First-principles data

At the HSE06 level, a zirconium–oxygen defect pair (Zr$_{Y}$–O$_{i}$) in cubic Y$_{2}$O$_{3}$ [Ia$\bar{3}$, no. 206] (most favourable atomic arrangement for each defect charge) (remark: the supercell may bias an open shell's anisotropy; unreliable, as a carrier is only weakly bound; not checked against measurements) shows a lowest principal value of the defect elastic dipole, q = -2, Fermi energy at the valence-band maximum (expansion positive) of 1.6 eV, an intermediate principal double-force moment of the defect (elastic dipole, positive = expansive), charge -2, Fermi level at the top of the valence band of 4.0 eV and a most positive principal value of the elastic dipole tensor for charge state -2, Fermi level pinned at the VBM (positive for an expansive defect) of 7.6 eV.
According to r2SCAN on HSE06 geometries, tungsten incorporated on the hafnium sublattice (W$_{Hf}$) in Hf1 O4 Zr1 [Pc, no. 7] (polar orthorhombic phase, Hf and Zr in alternate (001) planes, charge -1, spin 3/2, about C1 symmetry, nucleus: Zr with 7 O at 2.05 to 2.29 Å, 3.42 Å from the atom with the most spin) (remark: hardly checked against measurements for such a metal; the isotropic part lacks core polarization; in a test radical the isotropic part was over 25% off the all-electron value) has a Zr-91 spin-dipolar hyperfine constant A$_{dip}$ (A∥ = A$_{iso}$ + 2A_dip) of -0.24 MHz.
At the HSE06 ΔSCF on r2SCAN+rVV10 geometries level, a surface Hf atom (bonded to 6 O, and to Cl of the adsorbate; 1.5 Å below the adsorbate-free surface's top heavy atom; one of 2 alike) beside reacted SiMe2Cl2 (split into C2H6ClSi (on Hf and O) and Cl (on Hf)) on ($\bar{1}$11)-oriented monoclinic HfO$_{2}$ after surface hydroxylation (2.3 × 10¹⁴ terminal and 2.3 × 10¹⁴ bridging OH groups/cm²) (θ = 0.76 nm⁻²) (remark: its lab check passed, but had no case like this; other products may be lower; less sure for a transition metal in a compound) shows a binding energy offset of the hafnium 4f7/2 photoemission peak from the substrate's own peak of 0.10 eV.
According to HISS, the C interstitial near the Al$_{2}$O$_{3}$/4H-SiC(0001) interface (0.7 Å into the amorphous Al2O3 from interface 1, the Si face, (0001), of 4H-SiC against Al2O3, bonded to 1 C + 3 Si at charge +2, bonded to 4 Si at charge -2) (remark: one site in one model; a metastable level in HSE06; includes a wider rearrangement of the stack; the defect moves or rebonds away from this site; not converged with the cell's size; the same calculation in HSE06 missed its lab check) has a 0/-1 trap level above the valence band edge of 4H-SiC of 2.41 eV and a -1/-2 trap level above the valence band edge of 4H-SiC of 1.37 eV.
At the harmonic transition-state theory on r2SCAN+rVV10//rev-vdW-DF2 level, cyclo[C(CH$_{3}$)CCCHCH(O)](ads) + O(ads) → cyclo[C(CH$_{2}$)CCCHCH(O)](ads) + OH(ads) on Ir(100) (remark: the same calculation in rev-vdW-DF2 missed its lab check on barriers) shows a log10(k$_{f}$/s⁻¹) at 200 °C, per site at unit coverages of 2.7, a log10(k$_{f}$/s⁻¹) at 300 °C, per site at unit coverages of 4.4, a log10(k$_{f}$/s⁻¹) at 400 °C, per site at unit coverages of 5.7 and a log10(k$_{rev}$/s⁻¹) at 300 °C, per site at unit coverages of 3.3.
According to RPBE ΔSCF on r2SCAN+rVV10 geometries, an N atom (in C2H6N; bonded to 2 C, and to 2 Pt of the surface) of the adsorbed product of the step Hf(NMe2)4 → Hf(NMe2)3* + NMe2* on clean (111) surface of platinum (θ = 0.94 nm⁻²) (remark: not checked against measurements; the program warned about the relaxation's electronic state; the product may have lower forms) has a N 1s core-level shift relative to N bonded to 2 C and Hf in gas-phase Hf(NMe2)4 (adsorbate-free surface's work function added) of 1.27 eV.
At the r2SCAN level, an O atom (bonded to 3 Ga; 3.63 Å from the defect) at an O vacancy (charge 0; the missing O was bonded to 3 Ga; nearest metals Ga at 1.4 Å, Ga at 1.6 Å, Ga at 2.3 Å, Ga at 3.1 Å and Ga at 3.6 Å) in amorphous Ga2O3 (remark: not checked against measurements; a learned potential made the glass; with the core hole its sign may differ) shows an initial-state O 1s core-level binding energy shift relative to the O average in the defect-free film of -0.30 eV and an O 1s BE shift (initial state only, same atom, defective minus pristine) of 0.07 eV.
According to PBE0-D3(BJ)//ωB97X-D3(BJ), the gas-phase dissociative ionization e⁻ + Sn(dmae)2 → Sn(dmae)⁺ + dmae + 2 e⁻ (dmae: 2-dimethylaminoethoxo) (remark: not checked against measurements) has a thermochemical threshold at 0 K of 9.18 eV.
According to HSE06 on r2SCAN geometries, a Ga atom (bonded to 4 O; 3.62 Å from the defect) at an O vacancy with one H 4.0 Å away (charge -1; as H on metal; the missing O was bonded to 2 In and 1 Ga; the metals nearest to the vacant site are Zn at 1.7 Å, In at 2.0 Å, In at 2.5 Å, Zn at 3.0 Å and Ga at 3.5 Å) in a-InGaZnO$_{4}$ cooled at a rate of 270 × 10¹² K/s (remark: such values missed their lab check; a learned potential made the glass; it may ionize in a larger cell; metals trap two of the electrons, and in HSE06 such forms are almost never as stable as charge +1; the sign means little, as η is near 1) has a C_Q(⁷¹Ga) of -18.3 MHz.
According to RPBE//r2SCAN+rVV10, the reaction H* + H* → H2(g) (recombinative desorption) at two bonded surface atoms (Ga-H and As-H) on otherwise clean (110) surface of GaAs subjected to +1.5% strain in the surface plane (slab model with a 1.39 nm² lateral cell) (remark: r2SCAN+rVV10 missed its lab check on barriers; a higher saddle may lie on the way) has an E$_{a}$ of 1.30 eV and a ΔE‡_rev (adsorbed products) of 1.37 eV.
According to LAK on r2SCAN geometries, an O atom (bonded to 1 Ga and 2 Zn; 2.79 Å from the defect) at an O vacancy holding one H (charge -1; as H on metal; the missing O was bonded to 4 Zn; nearest metals Zn at 1.6 Å, Zn at 1.8 Å, Zn at 1.8 Å, Zn at 2.5 Å and Zn at 3.4 Å) in a-GaZnO (Ga:Zn = 1:5) (remark: such values missed their lab check; a learned potential made the glass; metals trap two of the electrons, and in HSE06 such forms are almost never as stable as charge +1) has a C_Q(¹⁷O) of 4.45 MHz.
At the r2SCAN ΔSCF on r2SCAN+rVV10 geometries level, a surface O atom (bonded to H and Zn, and to Al of the adsorbate; donating an H bond to O; 0.6 Å above the adsorbate-free surface's top heavy atom; one of 2 alike) beside reacted AlCl3 (split into AlCl2 (on O and Zn) and Cl (on Zn)) on hydroxylated wurtzite ZnO(0001), with 5.6 bridging OH per nm² (coverage 0.92 per nm²) (remark: its lab check passed, but had no case like this; the slab has an unscreened polarization field; the slab's own field lowers the top's lines by roughly 0.2 eV against the substrate's; other products may be lower) shows an O 1s core-level binding energy (CLBE, from the surface's pre-adsorption vacuum level, aligned to one measured peak) of 534.97 eV, a binding energy offset of the oxygen 1s photoemission peak from the substrate's own peak of 1.69 eV and an initial-state part of BE(O 1s) − BE(substrate O 1s) of 0.28 eV.